Simulation summary

With ωB97X-D3(BJ), we obtain for gaseous Si(OMe)3(acac)⁻ (doublet, anion of: (acetylacetonato)trimethoxysilane) a shortest center-to-ligand Si-O distance of 1.682 Å, a max. central atom-ligand distance d(Si-O) of 1.799 Å, a smallest angle between two Si–O bonds at the same Si atom of 84 degrees and a largest oxygen–silicon–oxygen bond angle of 175 degrees.